ordered Sr2Zn0.5Cd0.5As2 in Cm | PET-OMat-S (machine-learned potential) | lowest q = 0 optical phonon frequency ν_opt (minus sign if imaginary) 64.02 cm^-1
WTiSe3Te in P3m1, ε_biax = -4.5% in the (0001) plane | r²SCAN+D3(BJ) (remark: without LO-TO splitting) | maximum zone-center phonon frequency (no LO-TO splitting) 368 cm^-1
KGaGeS4 in I-4 | MACE-MPA-0 (machine-learned potential) | cell volume per atom 26.8 Å³ per atom
Nb4Rh in R-3m | rMGGAC | near-Fermi-level density of states (DOS, window half-width ≈ 0.2 eV) 0.789 states/eV per atom